Calculated properties

Compound  System  Functional  Remark  Cu 2p3/2 BE (vs. E$_F$, one-point calibration to experiment) [eV]  Cu 2p3/2 chemical shift referenced to the substrate's own Cu 2p3/2 line [eV]  Initial-state component of the Cu 2p3/2 binding energy shift with respect to the substrate line [eV]  Final-state (screening) contribution to the Cu 2p3/2 binding energy shift from the substrate line [eV]
Cu(111) (clean surface)  surface Cu atom (bonded to 9 Cu, and to N of the adsorbate; 0.1 Å above the adsorbate-free surface's top heavy atom; one of 2 alike) beside the adsorbed product of the step NH2* → NH* + H* (earlier: NH2 is adsorbed alone), adsorbate coverage of 1.14 per nm²  r²SCAN ΔSCF on r²SCAN+rVV10 geometries  the product may have lower forms  932.55  -0.25  0.04  -0.29